Calculated properties

InAuP2 (P-4m2) | DFT (PBE) | lowest optical phonon frequency at Γ (imaginary shown as negative): 68.47 cm-1
TiSiO₄ (titanium orthosilicate) (Cmmm), ε_biax = -2.25% in the (010) plane, all other strains zero | DFT (PBE) | lowest optical phonon frequency at Γ (imaginary shown as negative): 118.7 cm-1
Sc3InN4 (P4/mmm), +2% uniaxial strain along [100], other dimensions held | PET-MAD-S 1.6 (machine-learned potential) | lowest optical phonon frequency at Γ (imaginary shown as negative): 126.0 cm-1
Li₂PtGa intermetallic (F4̄3m) | MACE-MPA-0 (machine-learned potential) | lowest optical phonon frequency at Γ (imaginary shown as negative): 131.7 cm-1
yttrium aluminum arsenide Y₅AlAs₆ (P6̄m2) | PET-MAD-S 1.6+D3(BJ) (machine-learned potential) | lowest optical phonon frequency at Γ (imaginary shown as negative): 35.76 cm-1
sodium silver chromium fluoride NaAgCr₂F₈ (Immm) | PET-OMat-S (machine-learned potential) | lowest optical phonon frequency at Γ (imaginary shown as negative): 80.38 cm-1
TiSi (Cmmm), +1.5% biaxial strain in the (001) plane | r2SCAN meta-GGA | lowest optical phonon frequency at Γ (imaginary shown as negative): 141.6 cm-1
hunchunite (Au₂Pb) | DFT (PBEsol) | lowest optical phonon frequency at Γ (imaginary shown as negative): -27.23 cm-1
PdO (palladium oxide) (P4₂/mmc), in the unit cell of NiO | SevenNet-0 (machine-learned potential) | lowest optical phonon frequency at Γ (imaginary shown as negative): 90.00 cm-1
ordered Mg₀.₇₅Zn₀.₂₅O (Cmmm) | DFT (PBEsol) | lowest optical phonon frequency at Γ (imaginary shown as negative): 156.4 cm-1 | mean clamped-ion dielectric constant: 3.592
ZrSiO₄ (zirconium silicate) (I4̄m2) | DFT (PBEsol) | lowest optical phonon frequency at Γ (imaginary shown as negative): 162.2 cm-1 | mean clamped-ion dielectric constant: 4.126; vs experimental value: ZrSiO4 (phase not stated): electronic permittivity 3.8 (refractive index squared)
InGa2ScN4 (P3m1), -1% uniaxial strain along [0001] | DFT (PBEsol) | lowest optical phonon frequency at Γ (imaginary shown as negative): 76.66 cm-1
CuAu-ordered In₀.₅Ga₀.₅Sb (P4̄m2), +1.8% shear deformation between [110] and [001] | DFT (PBE) | lowest optical phonon frequency at Γ (imaginary shown as negative): 43.42 cm-1
rock-salt niobium carbide (Fm3̄m), ε_biax = +2.25% in the (001) plane, all other strains zero | MEAM (force field) | lowest optical phonon frequency at Γ (imaginary shown as negative): 505.4 cm-1
YAlN2 (R-3m) | DFT (PBEsol) | lowest optical phonon frequency at Γ (imaginary shown as negative): 167.3 cm-1 | mean clamped-ion dielectric constant: 8.186
HfSSe (C2/m) | PBE+D3(BJ) | lowest optical phonon frequency at Γ (imaginary shown as negative): 56.43 cm-1
ordered HgS₀.₂₅Se₀.₇₅ (P3m1) | AM05 | lowest optical phonon frequency at Γ (imaginary shown as negative): 19.38 cm-1
graphite (C) (P63/mmc), -1% biaxial strain in the (0001) plane | GFN1-xTB (tight binding) | lowest optical phonon frequency at Γ (imaginary shown as negative): 21.15 cm-1
yttrium lutetium oxide YLuO₃ (R32) | MACE-MPA-0+D3(BJ) (machine-learned potential) | lowest optical phonon frequency at Γ (imaginary shown as negative): 131.1 cm-1
TlCdI₃ (thallium cadmium triiodide) (Cmcm) | PET-MAD-S 1.6 (machine-learned potential) | lowest optical phonon frequency at Γ (imaginary shown as negative): 25.90 cm-1
Ba₂BiSbO₆ (P4/mmm) | CHGNet 0.3.0 (machine-learned potential) | lowest optical phonon frequency at Γ (imaginary shown as negative): -194.0 cm-1
NiMn2SnO6 (R3) | MACE-MPA-0 (machine-learned potential) (remark: not the ground state) | lowest optical phonon frequency at Γ (imaginary shown as negative): 143.5 cm-1
TiMoAl₂ intermetallic (Pmmm) | DFT (PBEsol) | lowest optical phonon frequency at Γ (imaginary shown as negative): 36.48 cm-1
Li2ZrMoO6 (R3) | PET-OMAD-S (machine-learned potential) | lowest optical phonon frequency at Γ (imaginary shown as negative): 155.7 cm-1